crystal & space group & system & experimental value & method & remark & result \\
\hline
AlB$_3$CaO$_7$ & Cmme & - & - & r2SCANh & - & net magnetization 0.00 μ_B/atom \\
O$_7$Sn$_2$Sr$_3$ & Cmcm & - & - & DD-r2SCANH with spin-orbit coupling & - & E$_g$^dir − E$_g$ (DD-r2SCANH) 0.13 eV \\
OTi$_3$Zn$_2$ & P4$_1$32 & - & - & PBEsol & - & ρ 6.28 g/cm^3; energy above the convex hull of competing phases -12 meV atom⁻¹; D(E$_F$) 0.92 per eV per atom \\
chalcopyrite copper aluminum ditelluride & - & - & - & r2SCAN+rVV10, for its lowest face & - & specific surface energy 0.52 J/m^2; E$_{vac}$ − E$_{VBM}$ for this surface 5.19 eV \\
delafossite AgO$_2$Sc(01-12) surface & R-3m & - & - & the study of adsorption in HSE06 (starting from r2SCAN's structures) & - & energy of hydrogen adsorption with the Heyd–Scuseria–Ernzerhof (HSE06) functional 0.37 eV \\
LuN & Fm-3m & - & formation enthalpy = -339 kJ/mol (rock salt) & r2SCAN & - & formation energy -2.07 eV atom⁻¹ \\
TaW$_8$ & I4/mmm & - & - & RPBE & −1.74 eV on another face & energy of oxygen adsorption with the revised Perdew–Burke–Ernzerhof (RPBE) functional -2.02 eV \\
NiW(001) surface & P2$_1$/m & without spin polarization & - & r2SCAN & - & WF 5.14 eV \\
Ba$_5$In$_2$O$_2$(010) surface & C2/m & - & - & RPBE & relaxed again to a volume 10% larger than its try's & energy of nitrogen adsorption with the revised Perdew–Burke–Ernzerhof (RPBE) functional 0.14 eV \\
Ca2BN & Cmcm & - & - & r2SCAN & - & V/N 16.6 Å^3/atom \\
Pd$_5$SbY & P4/mmm & - & - & r2SCAN & - & V/N 18.1 Å^3/atom \\
cadmium pyroantimonate (Cd$_2$Sb$_2$O$_7$) & Fd-3m & - & - & HSE06 & - & computed smallest direct band-gap energy E$_g$,dir 2.38 eV \\
Mn2NiPtSb2 & R3m & - & - & r2SCAN & - & net magnetization 1.37 μ_B/atom \\
DyGa$_4$Nb$_2$(110) surface & I4/mmm & - & - & r2SCAN & - & surface energy per unit area 1.70 J/m^2 \\
CuBeGaSe3 & C2221 & - & - & r2SCAN & - & net magnetization 0.00 μ_B/atom \\
CSc$_3$Si & Pm-3m & - & - & r2SCAN & - & formation energy -0.78 eV atom⁻¹ \\
CsSrBr3 & Pnma & - & - & r2SCAN+rVV10 & - & compression modulus 19 GPa \\
ClF$_3$KSb & Pbca & - & - & r2SCAN & - & formation energy -2.44 eV atom⁻¹ \\
triiron tetraselenide (Fe$_3$Se$_4$) & C2/m & - & - & r2SCAN & - & compression modulus 28 GPa \\
Ag$_2$GeK$_2$Se$_4$ & Fddd & - & Ag2GeK2Se4 (orthorhombic): density = 4.56 g/cm³ (X-ray density) & r2SCAN+rVV10 & - & ρ 4.63 g/cm^3; energy above the convex hull of competing phases -11 meV atom⁻¹; E$_{coh}$ per atom 3.29 eV atom⁻¹ \\
ScCoSi & P-62m & - & - & PBEsol & - & V/N 14.1 Å^3/atom \\
L12 GaPt$_3$(211) surface & Pm-3m & - & - & r2SCAN & - & surface energy per unit area 1.80 J/m^2 \\
Ba$_3$Nb$_2$O$_8$ & R-3 & without spin polarization & - & r2SCAN & - & ρ 5.31 g/cm^3; E$_{coh}$ per atom 6.37 eV atom⁻¹ \\
CuRbSe$_3$Zr & Cmcm & - & - & r2SCAN+rVV10 & - & V/N 25.0 Å^3/atom \\